Calculated properties

ZrO₂(1̄11) (monoclinic, hydroxylated, bridging OH at 4.5 nm⁻²), surface Zr atom (bonded to 6 O, and to N of the adsorbate; 1.5 Å below the adsorbate-free surface's top heavy atom; one of 2 alike) beside the adsorbed product of the step O-H* + Zr(NMe2)4 → O-Zr(NMe2)3* + HNMe2, adsorbate coverage of 0.75 per nm²; r²SCAN+rVV10 (remark: the product may have lower forms); d_min(Zr–O) 2.08 angstrom; distance from Zr to its farthest bonded O neighbor 2.31 angstrom; surface–adsorbate Zr–N bond length 2.41 angstrom